HSE06 on r2SCAN geometries run on amorphous InGaZnO4, Zn atom (bonded to 5 O at 1.97 to 2.20 Å), defect-free, quenched sample 3 (remark: such values missed their lab check; a learned potential made the glass; the sign means little, as η is near 1) finished: ⁶⁷Zn C_Q = 10.5 MHz